DFT results

KGeTe3 [P-1], Sr dopant on a K site (Sr_K), 1 in 6 by DFT (PBEsol) -> ΔE_sub -0.96 eV